Calculated properties

Compound  Space group  Method  Result
ULiBr6  C2/c, No. 15  r2SCAN+rVV10  nearest neighbours (U–Br) 2.69 Å; nearest neighbours (Li–Br) 2.71 Å
FeZr3N  Cmcm, No. 63  DFT-r2SCAN  nearest neighbours (Zr–N) 2.28 Å; nearest neighbours (Zr–Fe) 2.64 Å
ScGa6Al2  P21/c  DFT-r2SCAN  nearest neighbours (Ga–Al) 2.65 Å; nearest neighbours (Ga–Ga) 2.65 Å; nearest neighbours (Sc–Ga) 2.79 Å
Sr2CoCO3F5  P21/c, No. 14  r2SCAN+U  nearest neighbours (C–O) 1.28 Å; nearest neighbours (Co–F) 1.83 Å; nearest neighbours (Sr–F) 2.43 Å